Computed values

Q: What does r²SCAN give for fcc Rh Σ11 (113)[1-10] symmetric tilt grain boundary containing Cr solute (most stable site, solute coverage of 1 atom per 0.84 nm²)?
A: The nearest Rh neighbor distance of the Cr solute is 2.48 Å, the atoms-in-molecules (AIM) charge of the Cr solute atom is 1.01 e, the local magnetic moment of the Cr solute from Hirshfeld analysis is 2.49 μB and the Cr solute Voronoi volume is 13.7 Å3.